[DFT-r2SCAN] a-Ga-Zn-O (cation ratio Ga:Zn = 1:1), Ga atom (neighbours O at 1.81, 1.89 and 1.90 Å; H at 1.62 Å; nearest metal Zn at 3.05 Å; 1.62 Å from the defect) at an O vacancy holding one H (charge +1; as H on metal; the missing O was bonded to 2 Ga and 1 Zn; nearest metals Ga at 1.8 Å, Zn at 2.1 Å, Ga at 2.8 Å, Zn at 2.9 Å and Ga at 3.2 Å) (remark: not checked against measurements; a learned potential made the glass; without the cell's charged background, about 0.2 eV higher per unit of positive charge; with the core hole its sign may differ): initial-state chemical shift of the Ga 1s binding energy from its mean in the defect-free film = 0.57 eV, initial-state Ga 1s core-level binding energy shift relative to the same atom in the defect-free structure = 0.35 eV
[DFT-r2SCAN] amorphous In-Ga-Zn-O (In:Ga:Zn = 1:2:1), Ga atom (bonded to 4 O; to 5 O without the defect; 2.84 Å from the defect) at interstitial H (charge +1; as a hydroxyl; nearest metals Ga at 2.3 Å, Ga at 2.6 Å, In at 2.7 Å, Ga at 2.8 Å and In at 3.0 Å) (remark: not checked against measurements; a learned potential made the glass; without the cell's charged background, about 0.2 eV higher per unit of positive charge; with the core hole its sign may differ): initial-state chemical shift of the Ga 1s binding energy from its mean in the defect-free film = -0.02 eV, initial-state Ga 1s core-level binding energy shift relative to the same atom in the defect-free structure = 0.33 eV
[DFT-r2SCAN] amorphous Ga2O3, Ga atom (bonded to 5 O; 3.96 Å from the defect) at interstitial H (charge -1; as a hydroxyl; nearest metals Ga at 2.3 Å, Ga at 2.3 Å, Ga at 2.4 Å, Ga at 2.5 Å and Ga at 2.9 Å) (remark: not checked against measurements; a learned potential made the glass; metals trap two of the electrons; includes a lasting rearrangement of the glass; without the cell's charged background, about 0.2 eV higher per unit of positive charge; with the core hole its sign may differ): initial-state chemical shift of the Ga 1s binding energy from its mean in the defect-free film = 0.23 eV, initial-state Ga 1s core-level binding energy shift relative to the same atom in the defect-free structure = 0.05 eV
[DFT-r2SCAN] a-In-Ga-O (cation ratio In:Ga = 1:2), Ga atom (neighbours O at 1.78, 1.82, 1.86 and 1.87 Å; nearest metal In at 3.04 Å), quenched structure 8, no defects (remark: not checked against measurements; a learned potential made the glass): initial-state chemical shift of the Ga 1s binding energy from its mean in the defect-free film = -0.45 eV
[DFT-r2SCAN] a-Ga-Zn-O (cation ratio Ga:Zn = 2:1), Ga atom (bonded to 4 O; 2.92 Å from the defect) at interstitial H (charge -1; as a hydroxyl; nearest metals Ga at 2.2 Å, Ga at 2.2 Å, Zn at 2.4 Å, Ga at 2.9 Å and Ga at 3.1 Å) (remark: not checked against measurements; a learned potential made the glass; metals trap two of the electrons; without the cell's charged background, about 0.2 eV higher per unit of positive charge; with the core hole its sign may differ): initial-state chemical shift of the Ga 1s binding energy from its mean in the defect-free film = 0.02 eV, initial-state Ga 1s core-level binding energy shift relative to the same atom in the defect-free structure = 0.00 eV